DFT results

Formula; System; Functional; Remark; Initial-state O 1s binding-energy shift (relative to its element's mean in the defect-free film) [eV]; Initial-state O 1s binding-energy shift (relative to the same atom without the defect) [eV]
amorphous InGaZnO4; "O atom (bonded to 1 In and 3 Zn; 3.49 Å from the defect) at interstitial H (charge -1; as a hydroxyl; nearest metals Zn at 2.4 Å, Zn at 2.4 Å, Zn at 2.5 Å, In at 2.7 Å and Ga at 2.8 Å)"; r2SCAN meta-GGA; "not checked against measurements; a learned potential made the glass; metals trap two of the electrons, and in HSE06 such forms are almost never as stable as charge +1; includes a lasting rearrangement of the glass; without the cell's charged background, about 0.2 eV higher per unit of positive charge; with the core hole its sign may differ"; -0.10; -0.20